First-principles data

PBEsol ΔSCF on r2SCAN+rVV10 geometries predicts that a C atom (bonded to 3 F and C; C-F 1.33 to 1.36 Å, C-C 1.53 Å) of intact adsorbed hexafluoroacetylacetone (enol) on bare GaAs(110) (coverage 0.74 per nm²) (remark: its lab check passed, but had no case like this; less sure, as electrons probably drifted into a level that the hole pulls down) has a core-level C 1s binding energy (from the vacuum level of the adsorbate-free surface, calibrated to one measured line) of 296.52 eV.
r2SCAN+rVV10 predicts that a 5-atom Mg cluster on Pt(111) (lowest form found, unreacted with the surface) (remark: this method missed its lab check; the program warned about an electronic state) has a binding energy per atom against isolated adatoms (positive if bound) of -0.27 eV, an energy to detach one atom as an isolated adatom of -0.41 eV, an energy per atom relative to the bulk metal of -1.42 eV, a binding energy per atom against free atoms (positive if bound) of 3.23 eV and an energy to split into adsorbed clusters of 3 and 2 atoms of -0.55 eV.
DFT-r2SCAN predicts that Si substituting for the Ga of a Ga dangling bond with three N back-bonds near the interface of SiO2 on the polar faces of Al0.25Ga0.75N (0.5 Å into the Al0.25Ga0.75N from interface 1, the metal face, (0001), of Al0.25Ga0.75N against SiO2) (remark: one site in one model; one charge is only metastable; the defect moves or rebonds away from this site; the carrier is trapped on other atoms nearby; the same calculation in HSE06 missed its lab check) has a transition level above valence band of Al0.25Ga0.75N (-1/-2) of 3.46 eV.
RPBE predicts that Re diffusion along the (11-22)[1-100] symmetric tilt grain boundary in hcp Ru (remark: the same calculation in r2SCAN missed its lab check) has a migration barrier of the pair of substitutional Re and a vacancy on Ru sites (along [1-100]) of 2.05 eV and a migration barrier of the pair of substitutional Re and a vacancy on Ru sites (along [11-2-3]) of 1.17 eV.
DFT-PBEsol predicts that the band of the Ge-H stretch of GeH bonded to three Ge (one mode per cell) beside the reacting site before the step AsH3(g) → AsH2* + H* (at two bonded surface atoms (bare Ge and bare Ge)) on otherwise hydrogen-terminated Ge(110) surface (1.4 nm² cell) (remark: not checked against measurements) has an infrared intensity (per cell, field normal to the surface) of 14 km/mol.
LDA on r2SCAN+rVV10 geometries predicts that wurtzite AlN(0001) sandwiched between short-circuited Ru(0001) electrodes (8 cation planes thick, hcp Ru strained to fit the film, abrupt single-domain model, with 1/3 N removed for each outermost cation at its top interface, polarized away from the top interface) (remark: not checked against measurements; sensitive to the k-mesh in the reference capacitor) has a shift of the top interface's electron barrier from the stoichiometric interface's of -0.61 eV.
r2SCAN on r2SCAN+rVV10 geometries predicts that a surface O atom (bonded to 2 Zr, and to C of the adsorbate; level with the adsorbate-free surface's top heavy atom) beside intact adsorbed dicobalt hexacarbonyl tert-butylacetylene on bare monoclinic ZrO2(-111) (coverage 0.75 per nm²) (remark: at best metastable, as a reacted form is lower) has a Bader charge of O (ground state) of -1.30 e.
LAK on r2SCAN geometries predicts that a Ga atom (bonded to 4 O; 2.51 Å from the defect) at an O vacancy (charge +2; the missing O was bonded to 1 In, 1 Ga and 1 Zn; nearest metals In at 2.2 Å, Ga at 2.5 Å, Zn at 2.7 Å, Zn at 2.7 Å and In at 3.5 Å) in amorphous In-Ga-Zn-O (In:Ga:Zn = 3:2:1) (remark: such values missed their lab check; a learned potential made the glass) has a quadrupole coupling C_Q of ⁷¹Ga of 27.5 MHz.
rev-vdW-DF2 gives Al(C2H5)3* → Al(C2H5)2* + C2H5* over IrAl(110) terminated by Al and Ir, C2H5 precoverage 3.9 nm⁻² (1.02 nm² cell) a Al-C distance in the transition state (breaking bond) of 2.16 Å, a magnitude of the transition state's imaginary frequency (rigid slab) of 91 cm-1, a net Bader charge on the adsorbate in the transition state of 0.16 e and a zero-point correction to the forward barrier of 0.05 eV.
DFT (LDA) gives polar orthorhombic (Pca21) Hf0.5Zr0.5O2 with Er on 6.25% of the cation sites and compensating vacancies on 1.56% of the O sites ((111) film at 0% biaxial strain, one quasi-random Hf15Zr15Er2O63 cell, uniform polarization reversal with the polar and spacer layers swapping roles) (remark: the same calculation in r2SCAN+rVV10 missed its lab check; real films switch at far lower fields) an intrinsic coercive field from the path's steepest slope (forward) of 9.6 MV/cm and an intrinsic coercive field from the path's steepest slope (backward) of 8.1 MV/cm.
transition-state theory on r2SCAN+rVV10 gives a single adatom of W on Cu(111) with one quarter of its top-layer sites taken by Ag (remark: not checked against measurements; the added element's arrangement is assumed) a rate per path of hopping in the easiest direction (25 °C) of 9800 s⁻¹, a rate per path of hopping in the easiest direction (100 °C) of 450000 s⁻¹, a rate per path of hopping in the easiest direction (250 °C) of 3.6e+07 s⁻¹ and a rate per path of hopping in the easiest direction (400 °C) of 4e+08 s⁻¹.
HSE06 ΔSCF on r2SCAN+rVV10 geometries gives an N atom (in C2H7NSSb; bonded to 2 C and Sb; accepting an H bond from O) of the adsorbed product of the step O-Sb(NMe2)2* + H2S → O-Sb(NMe2)(SH)* + HNMe2 (earlier: Sb(NMe2)3 binds at O-H and loses NMe2 as HNMe2) on α-cristobalite SiO2(101) with 4.9 single silanols per nm² (coverage 0.61 per nm²) (remark: not checked against measurements; the product may have lower forms; less sure, as electrons probably drifted into a level that the hole pulls down) a core-level N 1s binding-energy shift (relative to N bonded to 2 C and Sb in gaseous Sb(NMe2)3) of 1.03 eV.
DFT-HSE06 predicts that the point defect Rh_{Zn} in ordered Mg0.5Zn0.5O [No. 26] (an ordered alloy) has a distance from the Rh atom to its nearest neighbour, O (charge +2) of 1.90 Å, a displacement of the Rh atom from the lattice site (charge +2) of 0.33 Å, a distance from the Rh atom to its nearest neighbour, O (charge +1) of 2.03 Å, a displacement of the Rh atom from the lattice site (charge +1) of 0.30 Å, a distance from the Rh atom to its nearest neighbour, O (charge 0) of 2.12 Å and a displacement of the Rh atom from the lattice site (charge 0) of 0.04 Å.
DFT-r2SCAN predicts that a nearest-neighbor B_{Si}–Sc_{Si} pair in 4H-SiC [No. 186] (4H polytype, charge -1, Cs symmetry, local vibrational mode: the highest of 4, in a phonon gap) (remark: its lab check passed, but had no case like this) has an isotope shift of the harmonic wavenumber (¹⁰B in place of ¹¹B at the defect's B) of 5.4 cm-1.
DFT-r2SCAN predicts that the point defect Pd_{Al} in wurtzite AlN [No. 186] (net spin 1 μB at charge -2 and 0 μB at charge -3) has a mass-weighted displacement ΔQ between the charge states (-2/-3) of 4.58 amu^½ Å and a largest displacement of an atom between the charge states (-2/-3) of 0.39 Å.
r2SCAN with a full core hole predicts that an O atom (neighbours Ga at 1.80 Å (which has 4 O), Ga at 1.86 Å (5 O)) in amorphous In-Ga-Zn-O (In:Ga:Zn = 2:3:1) (defect-free, quenched sample 4, 1 eV broadening, energy scale calibrated to ZnO's measured peak) (remark: not checked against measurements; a learned potential made the glass) has a peak cross-section of the O K-edge absorption (1st of 4 peaks) of 1.07 Mb, a peak cross-section of the O K-edge absorption (2nd of 4 peaks) of 0.86 Mb, a peak cross-section of the O K-edge absorption (3rd of 4 peaks) of 0.65 Mb and a peak cross-section of the O K-edge absorption (4th of 4 peaks) of 0.38 Mb.
DFT-HSE06 predicts that In on Hf's site next to Nb on Hf's site in monoclinic HfO2 [P21/c] (charge -1, spin 1/2, about C1 symmetry, nucleus: Hf with 7 O at 2.05 to 2.25 Å, 3.3 Å from the atom with the most spin) (remark: hardly checked against measurements for such a metal; the isotropic part lacks core polarization) has an isotropic ¹⁷⁷Hf hyperfine coupling a of 9.36 MHz and an axial ¹⁷⁷Hf hyperfine coupling b (A∥ = a + 2b) of 0.25 MHz.
RPBE on r2SCAN geometries predicts that one impact of a neutral 25 eV F atom on Cl/Si(100)-(2×1) (two Cl per dimer, one on each atom) (incident along the normal, aimed at a point 0.1 Å from the highest Si atom, on a line that passes 0.75 Å from Cl 1.9 Å above the top and 0.10 Å from Si at the top, slab at 0 K) (remark: not checked against measurements; one trajectory, not a mean) has a lasting energy change (of the relaxed slab holding the F and whatever left it, at rest, over the untouched slab and the free projectile) of 1.28 eV.
r2SCAN-D4//ωB97X-D3(BJ) predicts that the reactant complex of the gas-phase abstraction Sc(acac)3 + OH → Sc(CH3C(O)CHC(CH2)O)(acac)2 + H2O (doublet; acac: acetylacetonate) (remark: not checked against measurements) has an enthalpy at 298 K relative to the separated reactants of -55.7 kJ/mol.
RPBE gives N diffusion along the coincidence interface of Mo(110) with TiN(001) (matched at 12:10 surface cells, rotated by 26.2°, TiN strained by -1.9% and -4.1%) (remark: the same calculation in r2SCAN missed its lab check; an idealized interface) a migration barrier of the interstitial N (along [-111]) of 1.50 eV and a migration barrier of the interstitial N (along [1-12]) of 1.55 eV.
HSE06-D3(BJ)//r2SCAN+rVV10 predicts that the etch step *W + *OH + HF(g) → *W-F + H2O(g) (HF turning OH into H2O; once the site has reacted with 1 HF) on bare (001) surface of monoclinic WO3 (1.08 nm² cell) (remark: not checked against measurements; a better way to the gas may need less; the barrier may be largely the molecule's release from another site) has an overall barrier (largest rise from any state to a later one, desorption included) of 2.02 eV.
DFT-HSE06 gives V_N near the Si3N4/Si(111) interface (4.5 Å into the amorphous Si3N4 from interface 1, at a site bonded to 3 Si) (remark: one site in one model; a metastable level; this method missed its lab check) a mass-weighted displacement ΔQ between the charge states (+1/0) of 2.6 amu^½ Å.
PBEsol on rescaled r2SCAN geometries gives diffusion of interstitial C in Ti2AlN [No. 194] (at rest C takes a site of N and pushes that atom out) (remark: not checked against measurements; the lowest interstitial has a host atom off its site, which may take a high barrier to reach; in the undisturbed crystal it would dissolve less, bind to vacancies more strongly and perhaps move faster; reaching this path from the most stable site may cost more) a migration barrier for diffusion in three dimensions (without zero-point energy) of 4.42 eV and a migration barrier for diffusion in three dimensions (with zero-point energy from r2SCAN) of 4.39 eV.
BEEF-vdW on rev-vdW-DF2 geometries gives an ordered monolayer of the phosphonic acid C18H39O3P (R-PO(OH)2 → RPO3* + H2, R = octadecyl) on unmodified NiAl (110) surface (3.46 molecules per nm², 2 per cell) (remark: this kind of calculation missed its lab check; such changes were mostly too negative; the molecules pull a cation off the surface, and may etch it) a change in work function on coating of -1.60 eV.